DFT results

| formula | theory | remark | result |
|---|---|---|---|
| a-Ti–Ta–Ba–O (17.2 at.% Ti, 12.7 at.% Ta, 1.9 at.% Ba and 68.2 at.% O) | r2SCAN meta-GGA | a learned potential made the glass | static dielectric constant ε_0 25.7 |
| a-Si–Al–O–N (25.8 at.% Si, 13.3 at.% Al, 39.6 at.% O and 21.3 at.% N) | r2SCAN meta-GGA | a learned potential made the glass | static dielectric constant ε_0 6.87 |
| amorphous Fe50B22Ni22Cr6 | r2SCAN meta-GGA | a learned potential made the glass | mass per unit volume 7.475 g/cm^3; average coordination number 12.0; mean bond distance 2.441 Å; E_form 0.0212 eV per atom |
| a-SiSbSe (atomic ratio Si:Sb:Se = 14:14:72) | a learned potential | - | density (d) 4.125 g/cm^3; atomic density 31.92 atoms/nm³ |
| a-Si–Li–Al–O (21.9 at.% Si, 12.1 at.% Li, 6.5 at.% Al and 59.5 at.% O) | r2SCAN with HSE06's shift | a learned potential made the glass | calculated Tauc gap energy E_T 6.83 eV; n (λ = 633 nm) 1.521 |
| a-AsSeS (atomic ratio As:Se:S = 31:26:43) | r2SCAN with HSE06's shift | a learned potential made the glass; this method failed a lab check: Tauc gap, between like materials | calculated Tauc gap energy E_T 1.87 eV |
| a-GeAsSeS (atomic ratio Ge:As:Se:S = 11.5:24:38.1:26.4) | a learned potential | - | density (d) 3.582 g/cm^3; atomic density 33.26 atoms/nm³; average coordination number 2.474 |
| amorphous Si50B22Li18Al10 oxide | r2SCAN with HSE06's shift | a learned potential made the glass | calculated Tauc gap energy E_T 7.32 eV; n (λ = 633 nm) 1.491 |
| amorphous Hf88Lu12 oxynitride with 50% N | r2SCAN+rVV10 | a learned potential made the glass | mass per unit volume 10.03 g/cm^3; Young's modulus E 162 GPa; average cation coordination number 5.85; mean bond distance 2.153 Å; E_form -2.71 eV per atom |
| a-SiC9 (2.062 g/cc) | r2SCAN+rVV10 | a learned potential made the glass | Young's modulus E 198 GPa; average coordination number 3.17; mean bond distance 1.550 Å; E_form 0.570 eV per atom; pressure -1.0 GPa |
| a-SiCN:H (15 at.% Si, 23 at.% C, 20 at.% N and 42 at.% H, 2.469 g/cc) | r2SCAN with HSE06's shift | a learned potential made the glass; this method failed a lab check: refractive index | n (λ = 633 nm) 1.988 |
| a-Pb–Zr–O (20 at.% Pb, 20 at.% Zr and 60 at.% O) | r2SCAN+rVV10 | a learned potential made the glass | mass per unit volume 6.818 g/cm^3; Young's modulus E 58.5 GPa; average cation coordination number 5.32; mean bond distance 2.234 Å; E_form -2.64 eV per atom |